Calculated properties

When perovskite sodium metaantimonate (Pnma) is calculated with HSE, the calculated min. direct gap is 3.02 eV. In the lab, NaSbO3 (ilmenite, R-3) shows a band gap of 3.6 eV.

When Hf4NbSn3 (P-31m) is calculated with r²SCAN, the cell volume per atom is 21.3 Å^3/atom.

When a Cu1 Mn1 S2 Tl1(0 0 1) slab (#119) is calculated with r²SCAN, the valence band maximum below the vacuum level is 3.74 eV.

We ran r²SCAN on the Mo<sub>3</sub>Si<sub>4</sub>(112) surface (I4/mmm) and found that its work function φ is 4.15 eV.